{"compound": "Ti8W", "space_group": "#139", "system": "on the lattice of V8W", "method": "DFT (PBEsol)", "average nearest-neighbor distance [Å]": 2.556, "mean first-shell distance at the Ti site [Å]": 2.694}
{"compound": "SrMnAs", "space_group": "#129", "system": "at 4.5 GPa", "method": "hybrid DFT (HSE06)", "remark": "doubtful: it relaxed to a cell whose proportions differ from the given one's by over 8%", "net magnetization [μB per atom]": 1.34}
{"compound": "TiCu3Al8", "space_group": "#21", "system": "at 3 GPa", "method": "PET-MAD-S 1.6 (machine-learned potential)", "V/N [Å3/atom]": 15.1}
{"compound": "Hf2TiSe3Te3", "space_group": "#8", "method": "r²SCAN+rVV10", "heat of formation [eV/atom]": -1.20}
{"compound": "WMoSSe3", "space_group": "#11", "system": "at 0.5 GPa", "method": "r²SCAN+D3(BJ)", "hole effective mass mh* harmonically averaged over directions [mₑ]": 0.832}
{"compound": "Si2CGe", "space_group": "#35", "system": "+3% uniaxial strain along [001]", "method": "DFT (PBEsol)", "average DOS within approximately ±0.4 eV of the Fermi level [states/eV per atom]": 0.084, "strain-induced change in total energy [meV per atom]": 6.074, "uniaxial stress σ (positive in tension) [GPa]": 4.578}
{"compound": "Au8Ag3", "space_group": "#12", "method": "hybrid DFT (HSE06)", "average DOS within approximately ±0.4 eV of the Fermi level [states/eV per atom]": 0.225}
{"compound": "MgCdHg2Se4", "space_group": "#25", "method": "DFT (PBEsol)", "V/N [Å3/atom]": 28.1}
{"compound": "Mn4PtPd2Ni3", "space_group": "#99", "method": "DFT (PBEsol)", "transverse acoustic velocity vT in polycrystalline form [km/s]": 2.223, "ΘD (elastic) [K]": 317.8}
{"compound": "FeRu3Al12", "space_group": "#38", "system": "-1.5% biaxial strain in the (001) plane", "method": "SevenNet-0 (machine-learned potential)", "strain-induced change in total energy [meV per atom]": 2.632, "average in-plane stress (tensile positive) [GPa]": -1.690}
{"compound": "Ba3FeSb2O6", "space_group": "P-3m1", "method": "PBEsol+SOC", "average DOS within approximately ±0.4 eV of the Fermi level [states/eV per atom]": 0.452, "maximum local spin moment [μ_B]": 3.557, "max. abs. orbital moment on a single atom [μ_B]": 0.194}
{"compound": "Ni7Hg", "space_group": "#225", "method": "DFT (PBEsol)", "V/N [Å3/atom]": 11.6}
{"compound": "Mg2RhAl3", "space_group": "R-3m", "method": "WC", "average DOS within approximately ±0.2 eV of the Fermi level [states/eV per atom]": 0.331}
{"compound": "In3GaP4O16", "space_group": "#5", "method": "DFT (r2SCAN)", "computed Eg (direct) [eV]": 3.287}
{"compound": "Mn6Ga2Al", "space_group": "#12", "method": "MACE-MPA-0 (machine-learned potential)", "V/N [Å3/atom]": 12.5}
{"compound": "ScCo2Ga", "space_group": "#63", "system": "on the lattice of ScPt2Ga", "method": "hybrid DFT (HSE06)", "net magnetization [μB per atom]": 0.68, "experiment": "unstrained ScCo2Ga (Fm-3m): saturation moment per atom 0.125 μB (at 4.2 or 5 K)"}
{"compound": "PdGeS", "space_group": "#29", "system": "+1.5% biaxial strain in the (010) plane, other dimensions held", "method": "hybrid DFT (HSE06)", "computed band gap Eg [eV]": 0.41}
{"compound": "Ta12RhAuSb2", "space_group": "#25", "system": "+1.6% biaxial strain in the (001) plane", "method": "SevenNet-l3i5 (machine-learned potential)", "strain-induced change in total energy [meV per atom]": 9.148, "average in-plane stress (tensile positive) [GPa]": 4.969}
{"compound": "CdSbSe2Cl", "space_group": "#12", "method": "DFT (PBEsol)", "bulk modulus B0 [GPa]": 32}
{"compound": "Sr6N2BiP", "space_group": "#225", "method": "DFT (PBEsol)", "V/N [Å3/atom]": 26.5}
{"compound": "WRu", "space_group": "#221", "system": "on the lattice of TiRu", "method": "PET-OMat-S (machine-learned potential)", "elastic constant C11 [GPa]": 56.84, "elastic constant C12 [GPa]": 462.3, "elastic constant C44 [GPa]": 78.81}
{"compound": "BaMg2As2O8", "space_group": "#148", "method": "DFT (PBEsol)", "heat of formation [eV/atom]": -2.15}
{"compound": "Pt2CuAgGa4", "space_group": "#6", "system": "on the lattice of Pt2AgAuGa4", "method": "HSE12s", "average DOS within approximately ±0.2 eV of the Fermi level [states/eV per atom]": 0.235}
{"compound": "Mg3S2Te", "space_group": "Immm", "method": "DFT (LDA)", "heat of formation [eV/atom]": -1.28}